DFT results

LDA (VWN) run on potassium hexafluoropalladate(IV) (space group #225) finished: m_e* = 1.96 m_0
GGA-PBE run on Ti2CaBaO6 (space group #25) (remark: doubtful) finished: m_e* = 0.72 m_0
revPBE run on ScSr2S3F (space group #107) (remark: doubtful) finished: m_e* = 0.40 m_0
MS2 run on CaCdF4 (space group P4/mmm), +0.8% biaxial strain in the (100) plane finished: m_e* = 0.51 m_0
r²SCAN run on CsCl-type cesium hydride (space group #221) finished: m_e* = 0.39 m_0
LDA run on molybdenum disulphide, 2D form, strained +2.4% along both in-plane axes finished: m_e* = 0.39 m_0
LDA run on SiO2 (space group P1), -1% biaxial strain in the (001) plane finished: m_e* = 3.76 m_0 [expt.: SiO2 (amorphous): electron mass 0.5 m_e (film, tunnelling effective mass, thermally grown thin oxide, Fowler-Nordheim tunnelling)]
r²SCAN run on yttrium(III) chloride, 2D form finished: m_e* = 1.89 m_0